With DFT (LDA), we obtain for tetragonal LiO2Br (P42/ncm, no. 138) (-2.4% isotropic strain within the (001) plane) (remark: doubtful: it relaxed to a cell whose proportions differ from the given one's by over 8%) a volume of 12.2 Å³/atom. Calculations on orthorhombic CaIrGaSn (Cmc21, no. 36) with HSE12s+SOC yield a calculated band gap of 0.00 eV. With B3PW91, we obtain for monoclinic AgBi2S3F (P21/m, no. 11) a calculated band gap of 1.60 eV. Calculations on monoclinic ordered Hf0.25Ti0.75O2 (C2/m, no. 12) with DFT-PBEsol (remark: doubtful) yield a mean electron mass of 0.91 m_e.